PET-OMat-S (machine-learned potential) run on tetragonal SnWSe5 (I4mm, No. 107) finished: ΔE_f = 0.08 eV atom⁻¹
LAK run on orthorhombic ordered AlAs0.75Sb0.25 (Pmm2, No. 25) finished: incompressibility = 66 GPa
DFT-PBEsol run on ZnSiO3 (C2/m), -0.75% uniaxial strain along [010] finished: calculated direct gap E_g,dir = 2.853 eV
DFT-PBE run on rhombohedral LiCuH2 (R-3m, No. 166), starting from the R-3m structure finished: mass per unit volume = 3.370 g/cm³, average distance from each atom to its closest neighbor = 1.627 Å, unit-cell parameter a = 2.933 Å, cell parameter along the c axis = 14.38 Å, shortest interatomic distance involving Cu = 1.536 Å
GLLB-SC run on rhombohedral calcium cyanamide (CaCN2) (R-3m, No. 166), applied [0001]–[1-100] shear of +4.5% finished: calculated direct gap E_g,dir = 7.308 eV
HSE06@PBE run on orthorhombic HfSnSi2O8 (Pmmm, No. 47) finished: calculated electronic band gap = 3.89 eV
DFT-PBE run on trigonal VWS2Se2 (P3m1, No. 156) finished: net spin moment = 0.14 μB/atom
DFT-PBEsol run on trigonal Cd6S5Se (P3m1, No. 156) finished: harmonic mean of the directional hole effective masses = 0.329 m_0, arithmetic mean of the Voigt and Reuss shear moduli = 17.26 GPa, Hill-averaged Young's modulus = 47.24 GPa, C11 = 84.90 GPa, C12 = 51.29 GPa
DFT-PBEsol run on V4N (Pm-3m) finished: volume per atom = 11.8 Å^3/atom
DFT-r2SCAN run on orthorhombic ZnCr2Mn2O8 (Cmce, No. 64) finished: largest single-site spin moment (m_max) = 3.930 μ_B
DFT (LDA) run on hexagonal TiMoN2 (P63/mmc, No. 194), at the lattice parameters of WMoN2 finished: electronic DOS in a window of about ±0.2 eV centered on the Fermi energy = 0.366 states/eV per atom
DFT-PBEsol run on TaNb2VO10 (P4mm) finished: volume per atom = 17.8 Å^3/atom
optB88-vdW run on monoclinic NbWS4 (Cm, No. 8) finished: ΔE_f = -1.19 eV atom⁻¹
DFT-PBE run on PtCu3Sn4 (P2/m), -1% biaxial strain in the (010) plane finished: volume per atom = 19.6 Å^3/atom
PET-MAD-S 1.6 (machine-learned potential) run on BaCaTi2O6 (P4/mmm), +4.5% biaxial strain in the (001) plane finished: volume per atom = 12.9 Å^3/atom
r²SCAN+rVV10 run on tetragonal Pb2HfTiO6 (P4/mmm, No. 123) finished: calculated direct gap E_g,dir = 2.746 eV